Calculated properties

Compound	Symmetry	Method	Result
Y₂Pd₃Al	P6₃/mmc	r2SCAN	mean Bader charge (Y) 1.61 e; mean Bader charge (Pd) -1.42 e; mean Bader charge (Al) 1.04 e
Ta₂VSe₆	C2/m	r2SCAN+rVV10	mean Bader charge (Ta) 1.86 e; mean Bader charge (V) 1.29 e; mean Bader charge (Se) -0.83 e
KBC4O8	Cmcm	r2SCAN	mean Bader charge (K) 0.91 e; mean Bader charge (B) 2.42 e; mean Bader charge (C) 1.75 e; mean Bader charge (O) -1.29 e
Y₂Co₃Ge₅	Ibam	r2SCAN	mean Bader charge (Y) 1.70 e; mean Bader charge (Co) -0.42 e; mean Bader charge (Ge) -0.43 e